[optB88-vdW//rev-vdW-DF2] dissociation of adsorbed RhF6 into adsorbed RhF5 and F on NH-precovered Rh(111) (6.0 NH per nm²), in-plane cell area 1.01 nm² (remark: the same calculation in rev-vdW-DF2 missed its lab check on clean surfaces' barriers; the layer rearranges into a higher form than its reference, and a lower one may exist; it binds differently on the clean surface): ΔΔE_TS (covered − clean, each vs. gas phase) = -0.33 eV
[r2SCAN+rVV10//rev-vdW-DF2] reaction Ru(EtCp)(dmpd)* → Ru(dmpd)* + (EtCp)* on Ru(10-15) precovered with 11.8 H per nm², 1.69 nm² cell, dmpd: 2,4-dimethylpentadienyl (remark: the same calculation in rev-vdW-DF2 missed its lab check on clean surfaces' barriers; the barrier may be far too high, as the path may not begin at the reactant's lowest pose; DFT didn't follow the whole path; the clean surface's value is doubtful): ΔΔE_TS (covered − clean, each vs. gas phase) = 3.16 eV